Calculated properties

* ZnAu2Sc (Fm-3m): r²SCAN density of states N(E) averaged over approximately EF ± 0.4 eV 0.449 states/eV per atom
* In2Au5Pd (Pbam), Sn incorporated on the In sublattice (Sn_In), 1 in 8: HSE density of states N(E) averaged over approximately EF ± 0.4 eV 0.285 states/eV per atom
* PdN2O6 (P2_1/c): rVV10 average volume per atom 12.3 A^3/atom
* Fe2CoPt3Ni2 (Pmmm), Al substituting for Fe, 1 in 8: SOGGA (remark: doubtful: it includes the strain energy of another functional's geometry) energy of substitution -1.72 eV
* Sr2FeMoO6 (SFMO) (I4/m), (100)-oriented surface, 8.3 Å film: DFT-LDA (remark: doubtful) magnetic moment 0.40 μB/atom
* CaPb2SnTe4 (P4/mmm): r²SCAN average volume per atom 33.9 A^3/atom
* Hf6O (R-3), neutral O monovacancy (V_O), 28-atom cell, O-rich: r²SCAN (remark: doubtful) formation energy 6.19 eV
* Heusler FeCo2Si, Sb incorporated on the Co sublattice (Sb_Co), 1 in 16: r²SCAN energy of substitution 5.71 eV
* YZr2Zn9 (C2/m), Nb substituting for Zr, 1 in 6: r2SCAN+SOC density of states N(E) averaged over approximately EF ± 0.4 eV 0.605 states/eV per atom
* Y4Hf2ZrO12 (P1): r2SCANh theoretical band gap Eg 5.86 eV
* orthorhombic barium titanate, Cr incorporated on the Ti sublattice (Cr_Ti), 1 in 8: r²SCAN (remark: doubtful) energy of substitution 4.20 eV
* BPSe4 (I-4), neutral Se on the B site (Se_B), 30-atom cell, from the pure elements: r²SCAN formation energy 2.89 eV
* AlCa2F8 (C2/m): DFT-LDA density of states N(E) averaged over approximately EF ± 0.4 eV 0.981 states/eV per atom
* InPtTh (P-62m), neutral Pt on the Th site (Pt_Th), 27-atom cell, from the pure elements: GGA-PBEsol formation energy 2.41 eV
* GaAu, (10-10) film, about 10 Å thick, with Pb for the outermost Ga: HSE theoretical band gap Eg 0.00 eV
* AgRbF2 (R-3m), (10-10)-oriented surface, 7.1 Å film: HSE03 theoretical band gap Eg 3.29 eV